Calculated properties

formula, system, theory, remark, result
"amorphous HfO2 with an OH density of 6.7 nm⁻², functionalized through Mo(cht)(CO)3 → Mo(cht)(CO)2* + CO, cht = cycloheptatriene", "reaction Mo(cht)(CO)2* + H2 → Mo(cht)(CO)2(H2) (which leaves the surface), 1.19 nm² cell", optB88-vdW//r²SCAN+rVV10, not checked against measurements; one patch of a glass that a learned potential made; the precursor's own reaction is doubtful; the reference surface relaxed to a lower form; the surface rearranged as it relaxed, "final-state energy with products adsorbed, relative to reactants at infinite separation 0.10 eV; net reaction energy with reactants and products at infinite separation 1.23 eV; E_des of the gaseous product 1.13 eV"
"O-precovered W(110) (θ = 0.5 ML, threefold hollows, 2×1 structure)", "reaction MoOCl4 → MoCl2* + O* + Cl* + Cl* (in which further bonds part too), 1.13 nm² cell", RPBE//r²SCAN+rVV10, not checked against measurements, "final-state energy with products adsorbed, relative to reactants at infinite separation -1.95 eV"
clean (100)-oriented TiN surface, "reaction C4H7O* + H2O → butanal + OH* at a full inhibitor layer of butanal (bound by butanal → C4H7O* + ½ H2; 5.6 per nm²), 1.78 nm² cell", rev-vdW-DF2//r²SCAN+rVV10, r2SCAN+rVV10 missed its lab check on layers' densities and losses; other bonds change too, "final-state energy with products adsorbed, relative to reactants at infinite separation -1.19 eV; net reaction energy with reactants and products at infinite separation -0.07 eV; E_des of the gaseous product 1.12 eV"
0.25 ML O(hcp)/Ru(0001) in the (2×2) phase, "reaction Ru(EtCp)2 → C14H17Ru* + H* (by C-H scission, with the H going to the surface's O; Ru(EtCp)2 = bis(ethylcyclopentadienyl)ruthenium) at a full inhibitor layer of (dimethylamino)trimethylsilane (bound by SiMe3(NMe2) → SiC3H9* + C2H6N*; 1.1 per nm²), 1.76 nm² cell", r²SCAN+rVV10, "not checked against measurements; the inhibitors move aside, over an unknown barrier", "final-state energy with products adsorbed, relative to reactants at infinite separation 0.67 eV"